| compound | symmetry | case | theory | remark | result |
|---|---|---|---|---|---|
| Ruddlesden-Popper Ni2K3F7 | - | Ba(K) (9-fold site), 1 in 6 | r2SCAN | not the ground state | net spin magnetisation per cell 7 μB; maximum site-projected spin moment 1.629 μB |
| C54 Al2Ru | - | Fe(Al), 1 in 32 | r2SCAN | - | net spin magnetisation per cell 4.926 μB; maximum site-projected spin moment 3.390 μB |
| Ta6BaO16 | Amm2, orthorhombic | Ru(Ta) (site 4 of 4), 16.7% Ru | BEEF-vdW | doubtful: the moment doesn't fit the electron count, so bands are partly filled on this k-mesh | net spin magnetisation per cell 1.399 μB; maximum site-projected spin moment 0.875 μB |
| ThNAt | P4/nmm, tetragonal | neutral Va(Th), 24-atom cell | rVV10 | doubtful: the moment doesn't fit the electron count, so bands are partly filled on this k-mesh | net spin magnetisation per cell 2.665 μB; maximum site-projected spin moment 0.308 μB |
| Al3Mn | I4/mmm, tetragonal | Ga(Al) (site 1 of 2), 1 in 27 | r2SCAN | - | net spin magnetisation per cell 17.57 μB; maximum site-projected spin moment 2.332 μB |
| Ga2Te5 | I4/m | Mo substituting for Te (4-fold site), 1 in 20 | PBEsol+SOC | - | net spin magnetisation per cell 3.994 μB; maximum site-projected spin moment 3.061 μB; largest orbital moment magnitude on any atom 0.003 μB |
| Al3Ga2Sc3N8 | P3m1, trigonal | Zn(Ga) (site 2 of 2), 1 in 6 | PBEsol | doubtful: the cell isn't fully relaxed | net spin magnetisation per cell 0.716 μB; maximum site-projected spin moment 0.106 μB |
| Cd7MnAs16 | C2, monoclinic | close pair | r2SCAN | - | net spin magnetisation per cell 10 μB; maximum site-projected spin moment 4.475 μB; binding energy Eb of the defect pair (negative for attraction) -0.007 eV |
| MnTi2Ba3O9 | P-3m1, trigonal | neutral Va(Ba) (site 2 of 2), 30-atom cell | PBEsol | - | net spin magnetisation per cell 4 μB; maximum site-projected spin moment 1.819 μB |
| L12 Ni3Pt | - | Ga(Ni), 1 in 24 | r2SCAN | doubtful | net spin magnetisation per cell 21.36 μB |
| AgNCO | P2_1/m, monoclinic | Co(Ag), 1 in 8 | vdW-DF-cx | - | net spin magnetisation per cell 2 μB; maximum site-projected spin moment 1.887 μB |
| AlRuCrHf | F-43m, cubic | neutral Va(Ru), 32-atom cell | PBEsol | doubtful: the moment doesn't fit the electron count, so bands are partly filled on this k-mesh | net spin magnetisation per cell 25.78 μB; maximum site-projected spin moment 2.993 μB |
| FeMg2O4 | I4_1/amd, tetragonal | Co(Mg), 1 in 8 | N12-SX | - | net spin magnetisation per cell 17 μB; maximum site-projected spin moment 3.597 μB |
| chalcopyrite copper aluminum ditelluride | - | Cr(Cu), 1 in 8 | r2SCAN | - | net spin magnetisation per cell 4.999 μB; maximum site-projected spin moment 4.186 μB |
| rock-salt GaN | Fm-3m | W substituting for Ga, 1 in 16 | LDA | doubtful: the moment doesn't fit the electron count, so bands are partly filled on this k-mesh | net spin magnetisation per cell 2.156 μB; maximum site-projected spin moment 1.359 μB |
| scandium aluminate perovskite | - | Ta(Al), 12.5% Ta | HLE17 | - | net spin magnetisation per cell 2 μB; maximum site-projected spin moment 1.143 μB |
| NaMnSi2O6 | C2/c | Pt substituting for Mn, 1 in 4 | DD-r2SCANH | - | net spin magnetisation per cell 13 μB; maximum site-projected spin moment 4.603 μB |
| TcKCl3 | Cc, monoclinic | S(Cl) (site 1 of 6), 1 in 24 | r2SCAN+rVV10 | - | net spin magnetisation per cell 1 μB; maximum site-projected spin moment 0.430 μB |
| tetramanganese nitride | Pm-3m, cubic | Bi(Mn) (12-fold site), 6.25% Bi | HSE06 | doubtful | net spin magnetisation per cell 27.25 μB; maximum site-projected spin moment 4.116 μB |
| NiCdF6 | R-3 | Ag substituting for Cd, 1 in 4 | r2SCAN | - | net spin magnetisation per cell 1.001 μB; maximum site-projected spin moment 0.628 μB |
| lithium niobite (LiNbO2) | - | B(O), 1 in 16 | PBEsol | doubtful: the moment doesn't fit the electron count, so bands are partly filled on this k-mesh | net spin magnetisation per cell 0.593 μB; maximum site-projected spin moment 0.129 μB |
| wurtzite ZnSe | P63mc | Ta substituting for Zn, 1 in 24 | r2SCAN | doubtful: the moment doesn't fit the electron count, so bands are partly filled on this k-mesh | net spin magnetisation per cell 2.75 μB; maximum site-projected spin moment 1.475 μB |
| vanadium pentoxide | Fdd2, orthorhombic | N(O) (site 1 of 3), 3.33% N | r2SCAN | - | net spin magnetisation per cell 1 μB; maximum site-projected spin moment 0.636 μB |
| CrZnPO5 | P-1, triclinic | Au(Zn), 1 in 4 | r2SCAN+rVV10 | - | net spin magnetisation per cell 1 μB; maximum site-projected spin moment 2.451 μB |